PBEsol run on 4H-SiC in P63mc, Re on C's site, 4H polytype, quasi-cubic (k) C site, charge +3, Re relaxed off the site (remark: from a small supercell, whose images affect the defect strongly) finished: Re–C distance for the 2nd to 3rd nearest C atoms among the neighbors of Re and of its initial site = 2.48 Å, k_stretch(Re–C) for the 2nd–3rd nearest C neighbouring Re or its starting site = 1.9 eV/Å², distance r(Re–Si) to the 4th nearest Si (counting atoms neighbouring Re or its site before relaxation) = 2.70 Å, radial force constant for the 4th shortest Re–Si contact (counting Si atoms neighbouring Re or its unrelaxed site) = 2.1 eV/Å²